Computed values

compound, space group, case, theory, result
Li4ZnN2, R-3m, "(11-20) facet, 3.6 Å thick layer", HSEsol, IP 3.6 eV
Cu3AgHg2Si2Se4Te4, C2, -, DFT-HSE06, calculated energy gap 1.0 eV
ZnAlPS, -, "(11-20) film, about 13 Å thick (on the ordered crystal's own axes), with Sb for the outermost P", DFT-PBEsol, IP 5.5 eV
YO2, C2/m, -, DFT-HSE06, minimum nearest-neighbour distance 1.446 angstrom
Mo2C, P-31m, "(10-10) facet, 4.5 Å thick layer", DFT-r2SCAN, electronic DOS in a window of about ±0.2 eV centered on the Fermi energy 0.929 states/eV per atom
MgCdZnSe3, Imm2, "neutral H interstitial, 30-atom cell", RS-DDH, calculated energy separation between the highest filled and lowest empty states 1.599 eV; total spin moment per cell 1 Bohr magnetons; largest local magnetic moment (spin contribution) 0.449 Bohr magnetons
Ta2Fe3Ga, P63/mmc, -, DFT-HSE06, calculated energy gap 0.0 eV
Y6Ge3Se2Te, C2/m, "neutral germanium-site vacancy (site 1 of 2), 36-atom supercell, elemental reference states", DFT-r2SCAN, E_form 2.5 eV